Calculated properties

According to r2SCAN ΔSCF on r2SCAN+rVV10 geometries, a C atom (in CO; bonded to O, and to Cu of the surface) of reacted Cr(CO)6 (split into C5CrO5 (on Cu) and CO (on Cu)) on bare Cu(111) (coverage 1.14 per nm²) (remark: not checked against measurements; other products may be lower) has a binding-energy shift ΔE_b of the C 1s photoemission peak after adding the work function of the surface without adsorbates, taking C attached to O and Cr in gas-phase Cr(CO)₆ as zero of -2.54 eV, an initial-state part of the C 1s shift (relative to C bonded to O and Cr in gaseous Cr(CO)6, after adding the adsorbate-free surface's work function) of 0.35 eV and a final-state (screening) part of the C 1s shift (relative to C bonded to O and Cr in gaseous Cr(CO)6, after adding the adsorbate-free surface's work function) of -2.89 eV.
At the a collision-limit estimate on CCSD(T)//PBE0-D3(BJ) level, the gas-phase reaction IrCp(CO)(py) → IrCp(CO) + pyridine (py: pyridine) (remark: not checked against measurements; a ground state's spin is unsure) shows a common logarithm of an upper bound on the high-pressure-limit rate constant in s⁻¹ at 200 °C of -1.1, a common logarithm of an upper bound on the high-pressure-limit rate constant in s⁻¹ at 300 °C of 2.5 and a common logarithm of an upper bound on the high-pressure-limit rate constant in s⁻¹ at 400 °C of 5.0.
According to HSE, a C vacancy near the interface of SiO2 on 4H-SiC(1-100) (5.6 Å into the 4H-SiC from interface 1, at a site bonded to 4 Si) (remark: one site in one model; this method missed its lab check) has an isotropic 29Si hyperfine splitting constant of the atom bearing the most spin density, in the -2 charge state of -178.2 MHz.
At the r2SCAN ΔSCF on r2SCAN+rVV10 geometries level, a Si atom (in C5H13OSi; bonded to O and 2 C, and to O of the surface) of the adsorbed product of the step O-SiMe2(NMe2)* + iPrOH → O-SiMe2(OiPr)* + HNMe2 (earlier: SiMe2(NMe2)2 binds at O-H and loses NMe2 as HNMe2) on α-cristobalite SiO2(101) with 4.9 single silanols per nm² (coverage 0.61 per nm²) (remark: its lab check passed, but had no case like this; the product may have lower forms) shows a binding energy E_b of the silicon 2p3/2 level with respect to the vacuum level of the surface without adsorbates (calibrated to one measured line) of 107.56 eV, a Si 2p3/2 binding energy shift relative to the substrate peak of -1.08 eV, an initial-state component of the Si 2p3/2 binding energy shift with respect to the substrate line of -0.91 eV and a Si 2p3/2 core-level shift from the substrate line (final-state part only) of -0.17 eV.
According to ωB97M-V/SMD//B3LYP-D4, the aqueous cleavage of the Si-Si bond of Si(OSiH3)2(SiH3)-SiH3 (a cluster model of silicon under its native oxide) by F⁻ (3 further explicit waters, etchant at 1 mol/L, associative path) (remark: this method missed its lab check; rough, as its top isn't a saddle) has a Gibbs free energy of activation ΔG‡ at 25 °C for the greatest climb from the reactants or any previously reached minimum of 72.0 kJ/mol, a log₁₀(k_TST/s⁻¹) per bond (25 °C, [etchant] = 1 M) of 0.2 and a log10 of the dilute-limit bimolecular TST rate constant per bond in M⁻¹ s⁻¹ at 25 °C of 0.2.
At the r2SCAN+rVV10 level, a 5-layer stack of WSe2 in AbA BcB CbC BaB AcA stacking (sites lettered from the bottom, anions in capitals) (remark: not checked against measurements) shows a computed band-gap energy of 1.22 eV.
At the r²SCAN level, C (interstitial) at the Al₃Sc/TiN coincidence interface ((111)∥(111), Ti-terminated TiN) (most stable interstitial site, one solute atom per 0.87 nm², matched at 1:4 surface cells, rotated by 0°, TiN strained by -3.4% and -3.4%) (remark: not checked against measurements; an idealized interface, with no sites tried inside the TiN) shows a segregation energy, E_seg, with the solute at an interstitial site in bulk Al₃Sc as reference (negative for attraction) of -0.68 eV.
According to HSE06 on r2SCAN geometries, an O atom (bonded to 3 In and 1 Ga; to 2 In and 1 Ga without the defect; 3.73 Å from the defect) at interstitial H (charge -1; as H on metal; nearest metals Zn at 1.6 Å, Ga at 1.8 Å, In at 3.0 Å, Zn at 3.5 Å and In at 3.5 Å) in amorphous In-Ga-Zn oxide (In:Ga:Zn = 2:1:2) (remark: such values missed their lab check; a learned potential made the glass; usually not the lowest form at this charge; includes a lasting rearrangement of the glass) has a C_Q(¹⁷O) of 4.29 MHz.
According to RPBE//r2SCAN+rVV10, the reaction SiMe3(NMe2) → SiMe3* + NMe2* (dissociative adsorption) on adsorbate-free InP(110) (1.47 nm² cell) (remark: r2SCAN+rVV10 missed its lab check on barriers) has a transition-state energy relative to the adsorbed state of 1.41 eV, an apparent barrier referenced to separated reactants of 1.64 eV, a reverse barrier height E_b,rev of 0.88 eV and a max(E_j − E_i) over all states i and later states j of the reaction path of 1.64 eV.
At the ωB97M-V//ωB97X-D3(BJ) level, gaseous RuI(CO)2 (name: dicarbonyliodoruthenium) (remark: not checked against measurements) shows a vertical IE of 8.76 eV and an adiabatic IE of 8.34 eV.
According to HSE, a Ca_Zr center in monoclinic zirconia [P2₁/c, no. 14] (net spin 1 μB at charge -1 and 0 μB at charge -2) (remark: one charge is never the lowest (negative U); the host also self-traps holes; such energies were too low in their lab check) has a vertical optical ionization energy, hole to the valence band, initial charge state -1 of 2.22 eV.
At the HSE06 on r2SCAN+rVV10 geometries level, Be-doped AlN in the planar-constrained layered hexagonal phase (6.25% cation substitution, compensating vacancies at 2.08% of N sites) (stress-free, one quasi-random Al45Be3N47 cell) (remark: this method missed its lab check) shows a computed band-gap energy (counting any defect levels) of 2.50 eV.
At the transition-state theory on r2SCAN+rVV10 level, H2 adsorbed on a full inhibitor layer of (diethylamino)trimethylsilane (bound by SiMe3(NEt2) + H* → SiC3H9* + C4H11N; 2.7 per nm²) on amorphous Al₂O₃ with 7.2 OH/nm² (1.11 nm² cell, gas at 10 Pa) (remark: this method missed its lab check on layers' densities and losses; one patch of a glass that a learned potential made; the slab has a lower form) shows a log10 of the fractional coverage of physisorbed or chemisorbed intact molecules in equilibrium with the gas at 250 °C, not counting reactions of -8.0.
At the LDA + Kubo-Greenwood on PBEsol geometries level, Si lattice sites left vacant at random in tetragonal tungsten disilicide [I4/mmm, no. 139] (3.2 per 100 lattice sites, or 5% of the Si sites, atoms at rest, averaged over directions) (remark: not checked against measurements; the host has few or slow carriers, so it may be off severalfold) shows a residual (zero-temperature) resistivity of 98.8 uOhm cm and a ρ_res/c (c = defect concentration) of 31 μΩ cm per % of sites.
According to GGA-PBEsol, Mg-doped antipolar orthorhombic Pbca ZrO₂ with 9.38% Mg on the cation sites and 4.69% charge-compensating O vacancies on the O sites (stress-free, one quasi-random Zr29Mg3O61 cell) (remark: not checked against measurements) has a shortest cell edge in the pseudocubic setting of 5.047 Å, an intermediate pseudo-cubic cell parameter of 5.104 Å and a largest pseudocubic lattice parameter of 5.169 Å.
At the HSE level, Mg_In + H near the interface of amorphous HfO₂ on amorphous In₂O₃ (3.0 Å into the amorphous In2O3 from interface 1) (remark: one site in one model; includes a wider rearrangement of the stack; its depth differs with its charge; not checked against measurements) shows a defect passivation energy, H₂ molecule reference, mid-gap Fermi level of amorphous In₂O₃ (negative = energy released) of -2.81 eV.
At the r2SCAN+rVV10 level, a single Mo adatom on a MoS₂ monolayer (remark: this method missed its lab check on barriers; functionals disagree on its spin) shows a lowest-barrier direction's hop activation energy of 0.182 eV.
According to rev-vdW-DF2, the surface reaction CH₂C_ads → CHC_ads + H_ads on Al₃Sc(111), Al/Sc termination has a C-H bond length in the transition state (breaking bond) of 1.57 Å, a magnitude of the imaginary frequency at the transition state in the rigid-slab approximation of 841 cm-1, a q_Bader(ads) at the TS of -1.91 e and a ZPE difference between transition state and initial state of -0.18 eV.
At the r2SCAN + spin-orbit coupling level, orthorhombic YPtSn [Pnma, no. 62] (r2SCAN structure, axes b < a < c) shows a specific Sharvin conductance, (111) plane of 0.429 ×10¹⁵ S/m².
At the CCSD(T)//ωB97X-D3(BJ) level, the Ti(NH₂)₂⁺ + NH₂ + 2e⁻ channel in electron ionization of gas-phase Ti(NH₂)₃ (remark: not checked against measurements) shows a thermochemical threshold at 0 K of 10.64 eV.
At the r2SCAN on r2SCAN+rVV10 geometries level, Nb-substituted 2H-WS₂ (P63/mmc, 4.17% of W replaced, N_Nb = 7.7×10²⁰ cm⁻³) (bulk layered crystal, periodic array of neutral dopants, at the undoped r2SCAN+rVV10 lattice, no spin-orbit coupling) (remark: the same calculation in HSE06 missed its lab check) shows a computed energy gap change of the dopant-free host with an equal number of holes in a homogeneous neutralizing background of 0.009 eV, an optical mass of the pristine host at the same hole density with compensating jellium of 0.794 m0 and an unscreened free-carrier plasma energy of the dopant-free host under p-type jellium doping to the same carrier concentration of 1.15 eV.
At the ωB97X-D3(BJ) level, the gas-phase reaction HN(CH3)2 + SiH(NH2)3 → H2 + Si(NH2)3(N(CH3)2) (second reactant: a molecular model of a hydride on nitride; surface modeled: silicon nitride) shows a bond length r(H–N) (reactant 1, reacting bond) of 1.01 Å, a Mayer's bond order for the reacting hydrogen-nitrogen bond in the first-listed reactant of 0.98, a Si–H interatomic distance for the bond undergoing reaction in the second reactant of 1.49 Å, a MBO of the reacting Si–H bond in reactant 2 of 0.95 and a Hirshfeld charge on Si in the second reactant of 0.42 e.
At the HSE06-D3(BJ)//r2SCAN+rVV10 level, the etch step (*Si)SiHF2 → *SiH + SiF2(g) (SiF2 leaving) on Si(111) with one H bonded to every outermost Si atom (1.15 nm² cell) (remark: r2SCAN+rVV10 missed its lab check on desorption) shows an energy of reaction with the products at infinite separation of 1.88 eV and a ΔE_des of the gaseous product of 0.35 eV.
According to CCSD(T)//ωB97X-D3(BJ), the ionizing collision of an electron with a free GaClBr₂ molecule producing GaBr₂ + Cl⁺ + 2e (remark: not checked against measurements) has a thermochemical threshold at 0 K of 16.99 eV.